Computed values

a-InGaZnO4 cooled at a rate of 3 × 10¹² K/s, O atom (bonded to 2 Ga and 1 Zn; 2.48 Å from the defect) at an O vacancy (charge 0; the missing O was bonded to 1 In, 1 Ga and 2 Zn; nearest metals In at 1.5 Å, Ga at 1.8 Å, Zn at 2.2 Å, Zn at 2.7 Å and Ga at 3.5 Å)
functional: LAK on r²SCAN geometries
remark: such values missed their lab check; a learned potential made the glass; includes a lasting rearrangement of the glass
¹⁷O C_Q: -3.69 MHz